DFT results

C2N2Te3 (Pnma), at 0.5 GPa by r²SCAN+rVV10 => conduction-band effective mass 0.60 mₑ
YInPt2O7 (No. 74) by r²SCAN => conduction-band effective mass 1.79 mₑ
LiAs3O8 (C2/m), +1.5% biaxial strain in the (001) plane by r²SCAN => conduction-band effective mass 0.52 mₑ
CdSnP2 (No. 115) by mTASK => conduction-band effective mass 0.10 mₑ; vs experiment: CdSnP2 (I-42d): electron mass = 0.035 m_e (density-of-states)
Na3AuS2 (No. 155) by PBEsol => conduction-band effective mass 0.53 mₑ
Rb5AgAs2 (No. 166) by PBEsol => conduction-band effective mass 0.17 mₑ
Li2TiBr6 (P-31m), on the lattice of Li2HfBr6 by rev-vdW-DF2 (remark: doubtful) => conduction-band effective mass 2.48 mₑ
C4H8N3O4As (No. 1), 2 GPa by rev-vdW-DF2 (remark: doubtful) => conduction-band effective mass 2.32 mₑ
MgC2 (P42/mnm), +1.5% biaxial strain in the (110) plane by r²SCAN => conduction-band effective mass 0.44 mₑ
B2PAs (No. 122), uniaxial strain ∥ [001]: -0.8% by GFN1-xTB (tight binding) => conduction-band effective mass 0.39 mₑ
C22H24Se4 (No. 2), in the C22H24S4 lattice by r²SCAN+rVV10 (remark: doubtful) => conduction-band effective mass 6.26 mₑ
Sr4MgZnSb4 (No. 8), (001) in-plane biaxial strain of +0.75% by PBEsol => conduction-band effective mass 0.29 mₑ
CaPb2Hf3O9 (Cmmm), at 4.5 GPa by vdW-DF-cx => conduction-band effective mass 0.56 mₑ
O1-NiO2 (P-3m1), +3% uniaxial strain along [0001] by optB86b-vdW (remark: doubtful: it relaxed to a cell whose proportions differ from the given one's by over 8%) => conduction-band effective mass 0.81 mₑ
Rb2Sn2AsBi (No. 156) by r²SCAN (remark: doubtful: the gap is so narrow that the bands may be inverted) => conduction-band effective mass 0.26 mₑ
C7H3IN4 (No. 4), 1.5 GPa by BEEF-vdW (remark: doubtful) => conduction-band effective mass 5.25 mₑ